{"formula": "amorphous SiO2 surface with an OH density of 4.1 nm⁻²", "case": "reaction [C6H14Si]H* + RuO4 → [C6H14Si]ORuO2(OH)* at a full inhibitor layer of butyl(dimethylamino)dimethylsilane (bound by SiMe2(nBu)(NMe2) + H* → SiC6H15* + C2H7N; 2.1 per nm²), less one molecule per cell,, 1.45 nm² cell", "xc": "optB88-vdW//r2SCAN+rVV10", "remark": "not checked against measurements; one patch of a glass that a learned potential made; the slab has a lower form", "E_TS relative to the separated reactants [eV]": 0.56, "E_TS − E_IS, with the adsorbed state as initial state (IS) [eV]": 1.14, "reaction energy from the separated reactants to the adsorbed products [eV]": -0.91}